Calculated properties

## CuAu-ordered Ga2SbAs
an independent-particle absorption spectrum (r2SCAN, shifted to HSE06's gap) results
calculated optical absorption edge minus bandgap: 0.11 eV
Δn at 589 nm: 0.063
RI at 589 nm: 4.19

## Pb2TiO4 in P4_2/mbc
an independent-particle absorption spectrum (r2SCAN, shifted to HSE06's gap) results
calculated optical absorption edge minus bandgap: 0.36 eV
Δn at 589 nm: 0.036
RI at 589 nm: 2.52